Computed values

When AlIn2Ga3N6 (No. 8) is calculated with GFN1-xTB (tight binding), the mean atomic volume is 14.1 Å³/atom.